Computed values

We ran GGA-PBEsol on a (110)-oriented slab of Ag1 Mg2 Y1 (around 7 angstroms thick, outermost magnesium swapped out for mercury) and found that its mean distance to the nearest neighbour is 2.917 Å, its height between the outermost atoms is 5.343 Å and its distance from a replaced site to the nearest atom of the rest of the film is 2.984 Å.